Calculated properties

We ran BEEF-vdW on rev-vdW-DF2 geometries on an ordered monolayer of the thiol C10H5F17S (R-SH → RS* + ½ H2, R = 1H,1H,2H,2H-perfluorodecyl) on clean tetragonal W<sub>2</sub>N(001) with the β-Mo<sub>2</sub>N structure (3.64 molecules per nm², 2 per cell) (remark: not checked against measurements) and found that its bare-substrate work function is 4.18 eV.

We ran BEEF-vdW on rev-vdW-DF2 geometries on an ordered monolayer of C6H6O (R-OH → RO* + ½ H2, R = phenyl) on bare TiN(100) (3.2 molecules per nm², 2 per cell) (remark: not checked against measurements) and found that its bare-substrate work function is 3.14 eV.

When an ordered monolayer of the amine C8H19N (R-NH2 → RNH2*, R = octyl) on bare RuO2(110) (2.55 molecules per nm², 1 per cell) is calculated with rev-vdW-DF2 (remark: not checked against measurements; r2SCAN+rVV10's magnetism here may be an artefact), the bare-substrate work function is 5.68 eV.

When an ordered monolayer of the thiol C6H6S (R-SH → RS* + ½ H2, R = phenyl) on clean aluminum (111) surface (3.63 molecules per nm², 1 per cell) is calculated with BEEF-vdW on rev-vdW-DF2 geometries (remark: not checked against measurements), the bare-substrate work function is 4.29 eV.